Calculated properties

With LDA, we obtain for BaPdPbSi2 (space group I4mm) an average DOS within approximately ±0.2 eV of the Fermi level of 0.360 states/eV per atom.
Calculations on trigonal TaNbCN (space group P-3m1) with HSE06 yield an average DOS within approximately ±0.2 eV of the Fermi level of 0.378 states/eV per atom, a Hill-averaged shear modulus GH of 213.2 GPa, a Hill-averaged Young's modulus of 523.8 GPa, a C11 of 564.9 GPa, a C12 of 149.9 GPa and a C13 of 192.1 GPa.
With PBEsol, we obtain for monoclinic In4N3As (space group Pm) an average DOS within approximately ±0.2 eV of the Fermi level of 0.103 states/eV per atom.
Calculations on D019 WIr3 with HSE06 yield an average DOS within approximately ±0.2 eV of the Fermi level of 0.361 states/eV per atom.
Calculations on CaNiPN (space group P4/nmm) with LDA yield an average DOS within approximately ±0.2 eV of the Fermi level of 0.378 states/eV per atom.
With mBEEF, we obtain for cubic MgScIrNi (space group F-43m) an average DOS within approximately ±0.2 eV of the Fermi level of 0.380 states/eV per atom and a ⟨vF⟩ of 4.252 10⁵ m/s.
With HSE06, we obtain for trigonal Hf3NbC2Si2 (space group P3m1) an average DOS within approximately ±0.2 eV of the Fermi level of 0.390 states/eV per atom.
Calculations on orthorhombic Sr2Pd2Ag (space group Immm) (+2.25% shear, axes [010] and [100]) with HSE03 yield an average DOS within approximately ±0.2 eV of the Fermi level of 0.287 states/eV per atom, an E_strain of 1.303 meV per atom and a σ_shear of 0.743 GPa.